DFT results

Ca2CrHfO6 in P21/c by r2SCAN+U → absolute difference between majority- and minority-spin VBM energies 0.78 eV, energy separation between the spin-up and spin-down conduction band minima 1.43 eV
C18H20CuN4O6 in P-1 by r2SCAN+rVV10 → absolute difference between majority- and minority-spin VBM energies 0.56 eV, energy separation between the spin-up and spin-down conduction band minima 0.69 eV
C12H8Br2N4Ni in Fdd2 by r2SCAN+rVV10 → absolute difference between majority- and minority-spin VBM energies 0.50 eV, energy separation between the spin-up and spin-down conduction band minima 0.07 eV
F8MoSn2 in P-1 by r2SCAN+U+rVV10 → absolute difference between majority- and minority-spin VBM energies 0.26 eV, energy separation between the spin-up and spin-down conduction band minima 1.05 eV
Mn2Na14O9 in P-3 by r2SCAN+U → absolute difference between majority- and minority-spin VBM energies 1.21 eV, energy separation between the spin-up and spin-down conduction band minima 0.25 eV
Cu(BF4)2 in C2/m by r2SCAN+U+rVV10 → absolute difference between majority- and minority-spin VBM energies 0.42 eV, energy separation between the spin-up and spin-down conduction band minima 4.48 eV
YbCd4O(BO3)3 in Cm by r2SCAN meta-GGA → absolute difference between majority- and minority-spin VBM energies 0.01 eV, energy separation between the spin-up and spin-down conduction band minima 1.81 eV
Mn5VO12 in C2/m by r2SCAN+U+rVV10 → absolute difference between majority- and minority-spin VBM energies 1.12 eV, energy separation between the spin-up and spin-down conduction band minima 0.63 eV
S3VY in Pnma by r2SCAN meta-GGA → absolute difference between majority- and minority-spin VBM energies 0.50 eV, energy separation between the spin-up and spin-down conduction band minima 0.84 eV
GaUBr5 in C2/c by r2SCAN+U → absolute difference between majority- and minority-spin VBM energies 0.21 eV, energy separation between the spin-up and spin-down conduction band minima 1.02 eV
K4PaO5 in P-1 by r2SCAN meta-GGA → absolute difference between majority- and minority-spin VBM energies 0.16 eV, energy separation between the spin-up and spin-down conduction band minima 3.63 eV
RbSrNpCl6 in P-31c by r2SCAN+U → absolute difference between majority- and minority-spin VBM energies 2.29 eV, energy separation between the spin-up and spin-down conduction band minima 0.84 eV
PaSe6Tl2U2 in C2/m by r2SCAN+rVV10 → absolute difference between majority- and minority-spin VBM energies 1.49 eV, energy separation between the spin-up and spin-down conduction band minima 0.41 eV
O3SrU in Pnma by r2SCAN+U → absolute difference between majority- and minority-spin VBM energies 2.98 eV, energy separation between the spin-up and spin-down conduction band minima 0.96 eV
gamma-Ti3O5 in C2/c by r2SCAN+U → absolute difference between majority- and minority-spin VBM energies 3.49 eV, energy separation between the spin-up and spin-down conduction band minima 0.31 eV
Rb2UOCl5 in I4mm by r2SCAN+U → absolute difference between majority- and minority-spin VBM energies 1.06 eV, energy separation between the spin-up and spin-down conduction band minima 0.53 eV